Computed values

Q: What does hybrid DFT (HSE06) give for the (100) AgGa₂PtSr surface (P4/nmm) (4.4-Å-thick slab) (remark: doubtful: it includes the strain energy of another functional's geometry)?
A: The surface energy is 0.87 J/m².